Relaxed structures from a DFT study of interstitial Ti in B4C (Cm)

They can include metastable forms and reference structures, such as a clean host or a free molecule. Learned potentials proposed many of the starting structures, and made any amorphous part.

A periodic cell (B96C24Ti, charge +3, net moment 1 μB), relaxed in r2SCAN with forces of up to 0.56 eV/Å left:
121
Lattice="-4.8622 0 8.8409 -8.7521 -5.594 -0.0004 8.7521 -5.594 0.0004" pbc="T T T"
B 0.879 -9.739 0.506
B 0.885 -7.051 0.502
B -3.507 -6.961 0.5
B 5.185 -6.93 0.496
B -3.568 -4.259 0.497
B 0.909 -4.193 0.501
B 5.248 -4.228 0.5
B 0.914 -1.411 0.508
B -1.996 -9.29 1.317
B -1.996 -7.501 1.311
B -6.329 -6.462 1.317
B 2.376 -6.525 1.326
B -6.375 -4.67 1.326
B 2.422 -4.731 1.315
B -2.116 -3.747 1.272
B -2.119 -1.849 1.289
B -0.566 -10.25 1.415
B -4.938 -7.482 1.416
B 3.78 -7.49 1.426
B -0.568 -6.539 1.407
B -0.565 -4.791 1.379
B -4.972 -3.696 1.425
B 3.814 -3.708 1.418
B -0.566 -0.817 1.398
B -3.423 -6.971 2.246
B 5.329 -4.217 2.247
Ti -0.504 -2.808 2.223
B 0.946 -9.746 2.264
B -7.678 -6.962 2.287
B 0.948 -7.038 2.26
B 5.266 -6.946 2.272
B -3.475 -4.237 2.272
B 1.07 -4.232 2.28
B -2.543 -8.391 2.763
B -6.903 -5.552 2.792
B 1.847 -5.64 2.788
B -2.602 -2.787 2.832
B -4.324 -8.391 2.885
B -8.727 -5.576 2.91
B 0.026 -5.612 2.904
B -4.375 -2.8 2.918
C 1.076 -8.391 3.093
C -3.301 -5.604 3.074
C 5.45 -5.583 3.079
C 1.199 -2.8 3.155
B -0.267 -8.392 3.576
B -4.636 -5.593 3.564
B 4.112 -5.593 3.564
C -1.611 -8.39 4.061
C -5.97 -5.575 4.081
C 2.778 -5.61 4.078
C -1.512 -2.795 4.119
B -6.658 -8.388 4.397
C -4.997 -8.388 4.396
B 1.946 -8.391 4.412
C -9.466 -5.575 4.379
B -2.447 -5.603 4.399
C -0.715 -5.612 4.373
B 6.305 -5.585 4.403
C -5.077 -2.796 4.406
B 0.111 -2.834 4.377
B -1.567 -9.743 4.927
B -1.564 -7.038 4.924
B 2.821 -6.962 4.945
B -5.903 -6.923 4.934
B 2.85 -4.262 4.931
B -5.93 -4.224 4.945
B -1.605 -4.167 4.939
B -1.598 -1.421 4.936
B -8.841 -6.483 5.707
B -0.048 -6.504 5.741
B -8.802 -4.682 5.744
B -0.096 -4.702 5.694
B -3.004 -10.278 5.844
B -4.421 -9.301 5.757
B -7.39 -7.488 5.788
B -4.419 -7.484 5.759
B 1.372 -7.48 5.835
B -3.002 -6.502 5.844
B -3.023 -4.692 5.847
B -7.382 -3.703 5.839
B -4.432 -3.698 5.776
B 1.365 -3.685 5.784
B -4.431 -1.897 5.774
B -3.021 -0.899 5.848
B -1.485 -9.763 6.675
B -5.865 -6.958 6.685
B -1.478 -7.016 6.672
B 2.88 -6.969 6.692
B -5.873 -4.216 6.691
B -1.508 -4.173 6.682
B 2.885 -4.231 6.681
B -1.505 -1.419 6.68
B -5.017 -8.392 7.2
B -9.362 -5.6 7.188
B -0.606 -5.583 7.184
B -5 -2.796 7.221
B -6.813 -8.389 7.298
B -11.154 -5.588 7.306
B -2.4 -5.6 7.303
B -6.804 -2.796 7.307
C -1.375 -8.387 7.496
C -5.741 -5.595 7.507
C 3.014 -5.592 7.51
C -1.371 -2.796 7.496
B -2.725 -8.396 7.955
B -7.087 -5.595 7.98
B 1.667 -5.594 7.979
B -2.711 -2.796 7.988
C -4.061 -8.395 8.476
C -8.429 -5.603 8.478
C 0.324 -5.584 8.477
C -4.05 -2.798 8.524
B -4.842 -11.168 8.809
C -7.521 -8.391 8.784
B -0.524 -8.392 8.817
C -11.862 -5.576 8.796
B -4.839 -5.625 8.803
C -3.108 -5.614 8.79
C -7.57 -2.793 8.771
B -0.5 -2.799 8.821

A periodic cell (B96C24Ti, charge +2), relaxed in r2SCAN with forces of up to 0.46 eV/Å left:
121
Lattice="-4.8622 0 8.8409 -8.7521 -5.594 -0.0004 8.7521 -5.594 0.0004" pbc="T T T"
B 0.86 -9.757 0.513
B 0.833 -7.042 0.499
B 5.272 -6.977 0.534
B -3.482 -6.929 0.518
B -3.513 -4.24 0.522
B 0.653 -4.098 0.52
B 0.861 -1.447 0.516
B 5.213 -4.205 0.571
B 2.217 -4.524 1.079
B 3.545 -3.508 1.139
B -6.374 -6.467 1.311
B 2.284 -6.528 1.305
B -6.385 -4.687 1.325
B -1.971 -1.929 1.345
B -0.564 -10.283 1.434
B -1.947 -9.265 1.35
B -1.989 -7.491 1.35
B 3.806 -7.535 1.429
B -4.935 -7.416 1.384
B -0.596 -6.519 1.446
B -4.961 -3.721 1.432
B -2.024 -3.73 1.359
B -0.568 -0.912 1.443
B -0.641 -4.731 1.453
Ti 3.862 -5.368 2.166
B 0.947 -9.769 2.264
B -3.446 -6.986 2.273
B 0.911 -7.041 2.279
B -3.454 -4.25 2.282
B 0.904 -4.169 2.261
B -3.365 -1.43 2.313
B 0.954 -1.418 2.262
B -3.201 -9.843 2.367
B -2.532 -8.369 2.799
B -6.922 -5.592 2.777
B 1.796 -5.625 2.832
B -2.55 -2.844 2.81
B -4.389 -8.461 2.864
B -8.704 -5.597 2.906
B 0.026 -5.594 2.931
B -4.362 -2.835 2.92
C 1.074 -8.405 3.091
C -3.307 -5.618 3.104
C 1.066 -2.798 3.08
C 5.57 -5.655 3.18
B -0.273 -8.39 3.556
B -4.646 -5.619 3.593
B -0.273 -2.797 3.566
C -1.598 -8.377 4.095
C -5.991 -5.597 4.076
C 2.877 -5.594 4.106
C -1.605 -2.81 4.092
C -5.103 -8.399 4.37
B 4.472 -5.73 4.355
B -11.046 -5.605 4.425
C -9.379 -5.591 4.418
B -2.427 -5.599 4.42
C -0.692 -5.596 4.419
B -6.827 -2.812 4.416
C -5.096 -2.828 4.386
B 1.916 -2.804 4.411
B -5.953 -6.961 4.93
B 2.784 -6.973 4.943
B -5.941 -4.244 4.944
B 2.788 -4.226 4.946
B -1.526 -9.727 4.951
B -1.55 -7.026 4.954
B -1.557 -4.166 4.961
B -1.539 -1.472 4.965
B -4.457 -9.286 5.72
B -4.429 -7.489 5.74
B -4.459 -1.904 5.704
B -3.012 -10.282 5.804
B -8.814 -6.516 5.785
B -3.007 -6.506 5.837
B -0.056 -6.5 5.792
B -8.797 -4.694 5.781
B -3.004 -4.687 5.841
B -0.061 -4.697 5.793
B -4.413 -3.708 5.754
B -3.006 -0.886 5.815
B -7.39 -7.494 5.854
B 1.359 -7.49 5.864
B -7.376 -3.705 5.865
B 1.354 -3.709 5.86
B -1.493 -9.761 6.702
B -5.865 -6.974 6.677
B -1.502 -7.016 6.701
B 2.878 -6.973 6.698
B -5.841 -4.214 6.688
B -1.509 -4.159 6.717
B 2.874 -4.222 6.692
B -1.526 -1.455 6.718
B -4.984 -8.399 7.191
B -9.401 -5.603 7.219
B -0.637 -5.593 7.233
B -4.924 -2.776 7.206
B -6.773 -8.399 7.318
B -11.199 -5.603 7.315
B -2.449 -5.597 7.303
B -6.758 -2.799 7.323
C -1.368 -8.392 7.526
C -5.764 -5.599 7.496
C 2.984 -5.597 7.516
C -1.399 -2.787 7.522
B -2.714 -8.394 7.992
B -7.11 -5.586 7.962
B 1.644 -5.569 8.027
C -4.056 -8.399 8.487
C -8.436 -5.578 8.495
B -2.544 -3.012 8.489
C -4.046 -2.796 8.512
C 0.301 -5.588 8.554
B -9.159 -8.326 8.736
C -7.48 -8.391 8.814
C -11.909 -5.59 8.798
B -4.936 -5.6 8.837
C -3.221 -5.618 8.765
B 3.869 -5.601 8.838
B -9.23 -2.808 8.831
C -7.49 -2.81 8.819

A periodic cell (B96C24Ti, charge +1, net moment 1 μB), relaxed in r2SCAN with forces of up to 0.33 eV/Å left:
121
Lattice="-4.8622 0 8.8409 -8.7521 -5.594 -0.0004 8.7521 -5.594 0.0004" pbc="T T T"
B -4.384 -8.382 0.003
B 0.011 -5.628 0.044
B 0.838 -9.783 0.517
B 0.867 -7.068 0.546
B -3.525 -6.945 0.533
B 5.162 -6.937 0.5
B -3.43 -4.196 0.507
B 5.233 -4.216 0.528
B 0.885 -1.437 0.513
B 0.958 -4.203 0.578
B -2.01 -9.295 1.345
B -2.008 -7.494 1.349
B -6.383 -6.509 1.348
B -6.389 -4.718 1.33
B -2.038 -2.004 1.329
B -0.605 -10.309 1.419
B -4.963 -7.49 1.439
B 3.777 -7.499 1.428
B 2.377 -6.523 1.362
B 2.416 -4.722 1.377
B -4.961 -3.728 1.416
B 3.805 -3.705 1.443
B -0.597 -0.959 1.405
B -0.558 -6.549 1.465
B -0.526 -4.79 1.632
B -1.994 -3.875 1.678
B -3.416 -1.395 2.241
B 0.916 -9.797 2.253
B -3.451 -6.977 2.279
B 0.954 -7.049 2.286
B -3.503 -4.243 2.332
B 0.998 -4.203 2.327
B 5.316 -4.223 2.273
B 0.924 -1.45 2.267
B -2.568 -8.393 2.793
B -6.966 -5.614 2.78
B 1.852 -5.624 2.813
B -4.366 -8.398 2.914
B -8.761 -5.618 2.891
B -4.387 -2.806 2.896
B -2.622 -2.821 2.87
B 0.064 -5.643 2.972
C 1.052 -8.426 3.067
C -3.344 -5.632 3.133
C 5.46 -5.614 3.065
C 1.055 -2.815 3.112
B -0.285 -8.409 3.572
B -4.687 -5.627 3.585
B 4.127 -5.59 3.557
B -0.292 -2.793 3.596
C -1.622 -8.386 4.082
C -6.03 -5.603 4.073
C 2.798 -5.58 4.084
C -1.629 -2.783 4.111
C -5.094 -8.384 4.407
B 1.93 -8.392 4.362
C -9.478 -5.599 4.383
B -2.445 -5.599 4.422
C -0.714 -5.596 4.409
B 6.303 -5.596 4.402
C -5.096 -2.788 4.355
B 1.926 -2.792 4.434
B -1.588 -9.75 4.932
B -1.579 -7.032 4.947
B 2.82 -6.952 4.894
B -5.97 -4.241 4.91
B -1.57 -4.158 4.946
B -5.963 -6.946 4.957
B 2.802 -4.226 4.952
B -1.573 -1.425 4.951
B 1.345 -7.434 5.729
B -8.835 -4.694 5.737
B -4.432 -3.702 5.688
B -4.437 -1.879 5.71
B -3.031 -10.278 5.836
B -4.45 -9.284 5.773
B -4.445 -7.48 5.78
B -8.823 -6.486 5.764
B -0.077 -6.482 5.753
B -3.015 -4.684 5.838
B -0.065 -4.691 5.766
B -7.422 -3.697 5.764
B -3.022 -0.897 5.833
B -7.404 -7.473 5.861
B -3.019 -6.492 5.859
B 1.354 -3.7 5.859
B -5.88 -4.199 6.614
B -1.522 -9.762 6.677
B -5.891 -6.956 6.714
B -1.507 -7.015 6.692
B 2.867 -6.97 6.651
B -1.5 -4.169 6.692
B 2.864 -4.217 6.696
B -1.505 -1.413 6.688
B -4.885 -2.786 7.093
B -7.083 -2.662 7.149
B -5.02 -8.386 7.224
B -9.401 -5.58 7.203
B -0.626 -5.591 7.212
B -6.811 -8.385 7.334
B -11.191 -5.595 7.307
B -2.42 -5.595 7.326
C -1.455 -8.39 7.496
C 2.978 -5.612 7.501
C -1.331 -2.786 7.506
C -5.771 -5.538 7.552
B -2.671 -2.833 7.948
B -2.787 -8.411 7.973
B -7.151 -5.553 7.999
B 1.638 -5.585 8.003
C -4.096 -8.41 8.527
C -8.481 -5.592 8.502
C 0.301 -5.562 8.514
C -3.988 -2.819 8.496
C -7.771 -2.63 8.541
C -7.519 -8.383 8.823
B -0.604 -8.384 8.824
C -11.906 -5.606 8.799
C -3.127 -5.619 8.832
B 3.854 -5.62 8.823
Ti -5.957 -3.542 8.775

A periodic cell (B96C24Ti, charge +1, net moment 1 μB), relaxed in r2SCAN with forces of up to 0.70 eV/Å left:
121
Lattice="-4.8622 0 8.8409 -8.7521 -5.594 -0.0004 8.7521 -5.594 0.0004" pbc="T T T"
B 4.358 -8.39 0.007
B 0.845 -9.777 0.53
B 0.859 -7.047 0.506
B 5.273 -6.995 0.534
B -3.513 -4.214 0.51
B 0.848 -4.199 0.494
B 0.882 -1.489 0.517
B -3.652 -6.823 0.55
B 5.21 -4.378 0.659
B -1.961 -7.588 1.268
B -6.373 -6.526 1.33
B 2.374 -6.522 1.326
B -6.373 -4.712 1.323
B 2.364 -4.725 1.302
B -2.004 -3.73 1.35
B -4.956 -7.524 1.431
B 3.804 -7.486 1.434
B -0.578 -6.54 1.443
B -0.592 -4.721 1.416
B 3.813 -3.756 1.412
B -4.954 -3.706 1.43
B -1.994 -1.938 1.359
B -0.561 -0.975 1.433
B -0.566 -10.382 1.541
B -2.035 -9.455 1.663
B 0.933 -4.206 2.236
B -3.421 -6.992 2.26
B 0.942 -7.043 2.258
B -7.799 -4.198 2.277
B -3.438 -4.237 2.269
B 0.956 -1.461 2.257
B -3.432 -1.403 2.283
B 5.226 -4.278 2.393
B -2.584 -8.42 2.841
B -6.92 -5.615 2.77
B 1.812 -5.617 2.763
B -2.563 -2.822 2.8
B -4.369 -8.404 2.891
B -8.705 -5.652 2.929
B 0.025 -5.612 2.889
B -4.362 -2.818 2.907
C 1.058 -8.415 3.097
C -3.27 -5.622 3.09
C 1.071 -2.837 3.051
C 5.437 -5.673 3.159
B -4.618 -5.576 3.526
B -0.269 -2.822 3.545
B -0.291 -8.398 3.567
B 4.091 -5.624 3.582
C -5.959 -5.565 4.03
C -1.617 -8.379 4.109
C 2.741 -5.61 4.06
C -1.598 -2.803 4.079
C -5.075 -8.38 4.331
B 1.949 -2.797 4.346
C -9.452 -5.599 4.399
B -2.41 -5.597 4.41
C -0.685 -5.593 4.387
B -6.823 -2.814 4.417
C -5.09 -2.807 4.396
B -2.42 -0.025 4.435
B -5.886 -6.941 4.838
B -1.555 -9.757 4.946
B 2.812 -6.972 4.926
B -1.554 -4.157 4.941
B 2.815 -4.227 4.869
B -1.54 -7.026 4.951
B -5.954 -4.245 4.951
B -1.548 -1.452 4.951
B -4.396 -9.283 5.688
B -4.381 -7.487 5.681
B -7.352 -7.417 5.691
B -8.796 -6.473 5.746
B -4.411 -1.941 5.743
B -2.995 -10.293 5.835
B -2.974 -6.501 5.835
B -0.05 -6.477 5.768
B -8.808 -4.688 5.774
B -2.998 -4.691 5.847
B -0.047 -4.679 5.754
B -4.446 -3.735 5.778
B 1.383 -3.676 5.808
B 1.367 -7.476 5.87
B -7.393 -3.71 5.872
B -2.995 -0.932 5.859
B 2.982 -4.271 6.544
B -5.766 -6.896 6.551
B -1.5 -9.768 6.694
B -1.482 -7.018 6.698
B -5.899 -4.279 6.724
B -1.481 -4.17 6.696
B -5.838 -1.415 6.676
B -1.471 -1.431 6.7
B -4.988 -8.37 7.121
B -6.818 -8.119 7.117
B -9.365 -5.585 7.225
B -0.609 -5.591 7.214
B -4.986 -2.844 7.211
B -11.166 -5.608 7.313
B -2.412 -5.605 7.319
C 3.075 -5.613 7.444
B -6.786 -2.852 7.359
C -1.385 -8.391 7.529
C -5.829 -5.653 7.513
C -1.317 -2.807 7.531
B 1.637 -6.056 7.636
B -2.739 -8.417 7.992
B -2.661 -2.824 8.008
B -7.185 -6.116 8.083
C -4.099 -8.419 8.478
C -7.452 -7.735 8.533
C 0.439 -5.659 8.455
C -8.482 -5.514 8.536
C -4.022 -2.83 8.48
Ti -6.61 -9.653 8.564
B -9.085 -8.392 8.783
C -11.889 -5.609 8.803
B -4.916 -5.636 8.809
C -3.154 -5.621 8.789
C -7.508 -2.828 8.836
B -4.852 -0.065 8.821

A periodic cell (B96C24Ti, charge -1, net moment 1 μB), relaxed in r2SCAN with forces of up to 0.38 eV/Å left:
121
Lattice="-4.8622 0 8.8409 -8.7521 -5.594 -0.0004 8.7521 -5.594 0.0004" pbc="T T T"
B -4.377 -8.375 0.029
C -2.648 -8.389 0.008
C -7.042 -5.593 0.018
B -4.363 -2.803 0.01
B -0.02 -0.003 0.045
B 0.915 -7.044 0.434
B -3.502 -4.235 0.55
B 0.844 -4.158 0.499
B 5.244 -4.233 0.548
B 0.851 -9.752 0.564
B 5.259 -6.967 0.551
B -3.505 -6.949 0.556
B 0.85 -1.444 0.565
B -1.996 -7.523 1.348
B -0.557 -6.568 1.292
B 2.412 -6.512 1.268
B 2.382 -4.688 1.281
B -2.008 -9.309 1.38
B 3.815 -7.489 1.419
B -6.396 -6.5 1.388
B -6.406 -4.686 1.385
B -0.585 -4.717 1.375
B -4.961 -3.709 1.445
B -1.998 -3.703 1.371
B 3.795 -3.696 1.436
B -1.994 -1.907 1.375
B -0.588 -10.283 1.472
B -4.954 -7.472 1.458
B -0.586 -0.911 1.477
B 1.03 -7.091 2.144
B 0.959 -4.174 2.208
B 0.886 -9.737 2.339
B -3.431 -6.968 2.299
B 5.31 -6.972 2.289
B -3.44 -4.219 2.297
B 5.299 -4.22 2.293
B 0.908 -1.449 2.33
B -0.07 -5.819 2.697
B 1.869 -5.643 2.666
B -2.57 -8.41 2.832
B -6.955 -5.59 2.82
B -2.585 -2.783 2.836
B -4.367 -8.383 2.915
B -8.75 -5.594 2.947
B -4.378 -2.791 2.901
C 0.947 -8.34 3.111
C -3.283 -5.596 3.123
C 5.448 -5.6 3.123
C 0.976 -2.839 3.153
B -4.62 -5.579 3.618
B 4.104 -5.577 3.568
B -0.415 -7.882 3.686
B -0.403 -3.126 3.763
C -1.699 -8.503 4.145
C -0.658 -6.313 4.086
C -5.978 -5.569 4.093
C 2.769 -5.585 4.071
C -1.731 -2.682 4.151
Ti 0.768 -4.791 4.349
C -5.085 -8.364 4.41
B 1.871 -8.359 4.405
C -9.465 -5.59 4.435
B -2.282 -5.622 4.372
C -5.105 -2.774 4.386
B -2.459 -11.183 4.466
B -6.824 -8.342 4.455
B -5.958 -4.196 4.934
B -1.573 -9.792 4.958
B -1.707 -7.184 4.989
B 2.812 -6.96 4.952
B -5.934 -6.918 4.965
B 2.874 -4.193 4.993
B -1.489 -4.034 4.983
B -1.585 -1.389 4.976
B -4.422 -3.679 5.738
B -4.402 -9.263 5.795
B -4.423 -7.454 5.786
B -8.82 -6.477 5.797
B -0.054 -6.422 5.75
B -8.816 -4.684 5.788
B -2.961 -4.665 5.803
B -4.431 -1.88 5.78
B -3.004 -10.27 5.892
B 1.362 -7.453 5.885
B -7.368 -7.421 5.896
B -3.015 -6.457 5.866
B -7.401 -3.681 5.858
B -3.018 -0.882 5.901
B 1.411 -3.598 6.03
B -0.103 -4.549 6.077
B -5.816 -9.782 6.75
B -1.492 -9.758 6.718
B -10.256 -6.988 6.73
B -1.469 -7.008 6.689
B 2.884 -6.95 6.706
B -5.856 -6.933 6.704
B -5.866 -4.193 6.672
B -1.57 -4.117 6.78
B -4.955 -8.367 7.227
B -9.375 -5.58 7.244
B -4.994 -2.785 7.208
B -2.417 -5.585 7.325
B -0.671 -5.556 7.298
B -6.785 -2.79 7.334
B -6.745 -8.345 7.391
B -11.176 -5.578 7.371
C -1.322 -8.376 7.529
C -5.741 -5.56 7.488
C 3.006 -5.577 7.548
C -1.381 -2.734 7.591
B -2.666 -8.418 7.974
B -7.077 -5.569 7.994
B 1.655 -5.598 8.019
B -2.723 -2.786 8.024
C -4.003 -8.425 8.484
C -8.406 -5.592 8.526
C 0.323 -5.606 8.547
C -4.069 -2.788 8.508
B -4.858 -5.597 8.782
C -3.136 -5.594 8.763
C -7.497 -2.795 8.838

A periodic cell (B96C24Ti, charge -1, net moment 3 μB), relaxed in r2SCAN with forces of up to 0.53 eV/Å left:
121
Lattice="-4.8622 0 8.8409 -8.7521 -5.594 -0.0004 8.7521 -5.594 0.0004" pbc="T T T"
B -4.376 -8.375 0.035
C -2.647 -8.386 0.012
C -7.04 -5.592 0.014
B -4.363 -2.806 0.008
B -0.02 -0.002 0.038
B 0.918 -7.054 0.435
B 5.26 -6.969 0.55
B -3.499 -4.238 0.546
B 0.852 -4.165 0.488
B 5.243 -4.234 0.548
B 0.85 -9.753 0.56
B -3.503 -6.948 0.559
B 0.85 -1.443 0.557
B -0.553 -6.571 1.296
B 2.416 -6.513 1.265
B 2.384 -4.696 1.289
B -2.008 -9.309 1.38
B -1.995 -7.523 1.351
B 3.816 -7.492 1.416
B -6.391 -6.496 1.382
B -6.405 -4.686 1.38
B -0.583 -4.723 1.372
B -4.959 -3.713 1.442
B -1.997 -3.706 1.37
B 3.798 -3.695 1.441
B -1.995 -1.907 1.377
B -0.588 -10.283 1.467
B -4.951 -7.47 1.463
B -0.586 -0.909 1.469
B 1.026 -7.101 2.14
B 0.945 -4.183 2.191
B 0.888 -9.74 2.335
B -3.425 -6.965 2.304
B 5.306 -6.974 2.29
B -3.439 -4.222 2.295
B 5.3 -4.223 2.295
B 0.915 -1.436 2.316
B -0.027 -5.808 2.689
B 1.855 -5.657 2.669
B -2.563 -8.41 2.832
B -6.949 -5.586 2.818
B -2.588 -2.788 2.831
B -4.363 -8.382 2.919
B -8.749 -5.592 2.943
B -4.379 -2.795 2.901
C 0.96 -8.35 3.108
C -3.274 -5.59 3.128
C 5.434 -5.603 3.127
C 0.99 -2.834 3.131
B -4.609 -5.58 3.632
B 4.093 -5.576 3.602
B -0.393 -7.882 3.697
B -0.387 -2.965 3.714
C -1.691 -8.496 4.144
C -0.622 -6.315 4.101
C -5.975 -5.573 4.09
C 2.747 -5.603 4.071
C -1.724 -2.701 4.149
Ti 0.748 -4.729 4.348
C -5.078 -8.367 4.409
B 1.874 -8.365 4.407
C -9.467 -5.592 4.433
B -2.271 -5.606 4.381
C -5.103 -2.782 4.388
B -6.82 -8.351 4.458
B 6.294 -5.595 4.463
B -5.957 -4.202 4.935
B -1.576 -9.791 4.955
B -1.721 -7.17 4.98
B 2.809 -6.97 4.952
B -5.941 -6.921 4.963
B 2.854 -4.203 4.974
B -1.5 -4.057 5.027
B -1.588 -1.399 4.988
B -0.039 -6.423 5.748
B -4.427 -3.683 5.741
B -4.417 -9.276 5.794
B -4.423 -7.464 5.774
B -8.818 -6.477 5.798
B -8.819 -4.687 5.785
B -2.972 -4.659 5.825
B -4.433 -1.884 5.777
B -3.009 -10.274 5.889
B 1.363 -7.461 5.891
B -7.364 -7.416 5.892
B -3.017 -6.462 5.861
B -7.401 -3.687 5.859
B -3.019 -0.887 5.903
B -0.107 -4.495 6.108
B 1.365 -3.589 6.067
B -5.828 -9.787 6.736
B -1.492 -9.757 6.714
B -10.256 -6.99 6.735
B -1.464 -7.002 6.688
B 2.883 -6.955 6.705
B -5.852 -6.938 6.707
B -5.867 -4.197 6.673
B -1.584 -4.116 6.803
B -4.959 -8.368 7.223
B -9.376 -5.58 7.244
B -4.997 -2.787 7.208
B -2.427 -5.583 7.326
B -0.669 -5.564 7.292
B -6.783 -2.794 7.335
B -6.749 -8.346 7.395
B -11.176 -5.578 7.368
C -1.32 -8.373 7.525
C -5.737 -5.562 7.489
C 3.005 -5.58 7.545
C -1.387 -2.728 7.604
B -2.667 -8.425 7.962
B -7.078 -5.583 7.979
B 1.655 -5.597 8.015
B -2.728 -2.785 8.034
C -4.001 -8.43 8.479
C -8.404 -5.595 8.523
C 0.324 -5.608 8.545
C -4.075 -2.789 8.508
B -4.86 -5.601 8.783
C -3.139 -5.603 8.764
C -7.496 -2.8 8.838

A periodic cell (B96C24Ti, charge -2), relaxed in r2SCAN with forces of up to 0.46 eV/Å left:
121
Lattice="-4.8622 0 8.8409 -8.7521 -5.594 -0.0004 8.7521 -5.594 0.0004" pbc="T T T"
B -4.356 -8.364 0.01
B -8.748 -5.591 0.01
B 0.959 -7.065 0.437
B 0.884 -9.755 0.528
B -3.485 -6.935 0.534
B 5.273 -6.929 0.48
B -3.51 -4.211 0.5
B 0.927 -4.159 0.522
B 5.265 -4.22 0.501
B 0.885 -1.436 0.544
B 2.474 -6.499 1.244
B -1.978 -9.292 1.338
B -1.953 -7.497 1.346
B -0.47 -4.727 1.34
B 2.447 -4.691 1.295
B -1.983 -3.661 1.303
B -1.977 -1.865 1.332
B -0.559 -10.276 1.434
B -4.936 -7.471 1.437
B 3.847 -7.466 1.373
B -0.46 -6.557 1.358
B -6.366 -6.491 1.366
B -6.377 -4.687 1.354
B -4.964 -3.67 1.398
B 3.837 -3.687 1.413
B -0.554 -0.898 1.441
B 1.141 -7.129 2.15
B 5.318 -6.937 2.24
B -3.473 -4.168 2.239
B 0.933 -9.762 2.299
B -3.425 -6.967 2.275
B 1.006 -4.185 2.3
B 5.334 -4.204 2.258
B 0.945 -1.435 2.303
B 1.981 -5.621 2.699
B -2.525 -8.394 2.801
B 0.33 -5.837 2.826
B -6.927 -5.59 2.802
B -2.569 -2.733 2.785
B -4.343 -8.378 2.9
B -8.731 -5.592 2.907
B -4.372 -2.764 2.878
C -3.409 -5.55 3.032
C 1.039 -8.407 3.079
C 5.457 -5.58 3.082
C 1.055 -2.793 3.113
Ti -1.405 -4.84 3.324
B 4.137 -5.58 3.606
B -0.277 -7.925 3.701
B -0.283 -3.169 3.692
B -4.628 -5.552 3.753
C -1.658 -8.427 4.111
C -0.285 -6.422 4.137
C -6.017 -5.581 4.121
C 2.798 -5.598 4.088
C -1.7 -2.751 4.111
B -6.82 -8.371 4.403
C -5.086 -8.381 4.399
B 1.905 -8.381 4.409
C -9.463 -5.584 4.397
B 6.304 -5.589 4.433
C -5.097 -2.783 4.404
B -2.85 -5.54 4.595
B -1.696 -6.97 4.826
B -1.596 -9.744 4.93
B 2.778 -4.224 4.937
B -1.582 -1.425 4.942
B 2.805 -6.962 4.953
B -5.959 -6.946 4.962
B -5.978 -4.215 4.967
B -1.848 -4.034 5.109
B 0.014 -6.433 5.713
B -0.187 -4.55 5.676
B -4.465 -9.297 5.761
B -4.463 -7.513 5.799
B -8.822 -6.479 5.758
B -8.833 -4.679 5.756
B -4.503 -3.675 5.839
B 1.309 -3.662 5.84
B -4.443 -1.895 5.785
B -3.026 -10.275 5.859
B -7.395 -7.462 5.856
B 1.374 -7.464 5.916
B -3.076 -6.52 5.928
B -7.417 -3.681 5.867
B -3.017 -0.899 5.875
B -3.159 -4.646 6.026
B -1.489 -6.984 6.626
B -1.502 -9.749 6.682
B -5.885 -6.971 6.7
B 2.886 -6.96 6.708
B -5.911 -4.205 6.717
B 2.843 -4.225 6.686
B -1.558 -4.113 6.748
B -1.498 -1.4 6.701
B -0.629 -5.549 7.126
B -5.024 -8.41 7.212
B -9.38 -5.576 7.205
B -5.019 -2.782 7.247
B -6.803 -8.385 7.326
B -11.169 -5.579 7.336
B -2.423 -5.572 7.328
B -6.785 -2.789 7.339
C -1.321 -8.356 7.482
C -5.726 -5.595 7.525
C 3.028 -5.589 7.527
C -1.354 -2.736 7.569
B -2.68 -8.385 7.89
B 1.661 -5.589 7.915
B -7.073 -5.595 7.982
B -2.701 -2.807 7.991
C -4.007 -8.433 8.442
C 0.33 -5.567 8.443
C -8.411 -5.578 8.492
C -4.039 -2.792 8.509
C -7.5 -8.379 8.815
B -0.474 -8.37 8.804
C -11.878 -5.593 8.827
B -4.798 -5.621 8.8
C -3.06 -5.608 8.79
C -7.489 -2.781 8.808
